First-principles data

Ru6ZrY5 in Immm, orthorhombic by r2SCAN => interband ε2 (3 eV) 10, interband ε2 (5 eV) 11
Y3Ge2S in Immm by r2SCAN => interband ε2 (0.5 eV) 34, interband ε2 (0.75 eV) 22, interband ε2 (1 eV) 14, interband ε2 (1.25 eV) 14, interband ε2 (1.5 eV) 10, interband ε2 (2 eV) 8.8
Zr2MgSc in P4mm, tetragonal by r2SCAN => interband ε2 (0.5 eV) 80, interband ε2 (0.75 eV) 54, interband ε2 (1 eV) 41, interband ε2 (1.25 eV) 35, interband ε2 (1.5 eV) 31, interband ε2 (2 eV) 21
PaAcBa2N4 in P2/m, monoclinic by r2SCAN => interband ε2 (3 eV) 3.6, interband ε2 (5 eV) 5.4
GaAuCa in Imm2, orthorhombic by r2SCAN => interband ε2 (0.5 eV) 36, interband ε2 (0.75 eV) 19, interband ε2 (1 eV) 20, interband ε2 (1.25 eV) 32, interband ε2 (1.5 eV) 27, interband ε2 (2 eV) 19
Al6AuGd2Si4 in R-3m, rhombohedral by r2SCAN => interband ε2 (0.5 eV) 16, interband ε2 (0.75 eV) 19, interband ε2 (1 eV) 14, interband ε2 (1.25 eV) 14, interband ε2 (1.5 eV) 17, interband ε2 (2 eV) 19
BiGaBa2Sb in Pmmn, orthorhombic by r2SCAN+rVV10 => interband ε2 (3 eV) 8.8, interband ε2 (5 eV) 7.9
ReZnSr2O6 in I4/m, tetragonal by r2SCAN => interband ε2 (3 eV) 1.6, interband ε2 (5 eV) 3.8
TiPd4Al5 in P4/mmm by r2SCAN => interband ε2 (3 eV) 8.2, interband ε2 (5 eV) 6.1
Ta2SiH in I4/mcm, tetragonal by r2SCAN => interband ε2 (0.5 eV) 35, interband ε2 (0.75 eV) 28, interband ε2 (1 eV) 27, interband ε2 (1.25 eV) 24, interband ε2 (1.5 eV) 22, interband ε2 (2 eV) 21
La2Pd5Au12 in R-3m by r2SCAN => interband ε2 (3 eV) 12, interband ε2 (5 eV) 5.8
GaAuMgLa in F-43m, cubic by r2SCAN => interband ε2 (0.5 eV) 17, interband ε2 (0.75 eV) 24, interband ε2 (1 eV) 36, interband ε2 (1.25 eV) 48, interband ε2 (1.5 eV) 33, interband ε2 (2 eV) 14